| Crystal | Symmetry | Method | Magnetic moment per atom [μB per atom] |
|---|---|---|---|
| BaS | P63/mmc | r2SCAN+rVV10 | 0.00 |